compound  method  remark  common logarithm of an upper bound on the high-pressure-limit rate constant in s⁻¹ at 200 °C  common logarithm of an upper bound on the high-pressure-limit rate constant in s⁻¹ at 300 °C  common logarithm of an upper bound on the high-pressure-limit rate constant in s⁻¹ at 400 °C
gas-phase reaction HfPh4 → HfPh3 + Ph  a collision-limit estimate on ωB97M(2)//PBE0-D3(BJ)  not checked against measurements  -23.1  -15.5  -10.2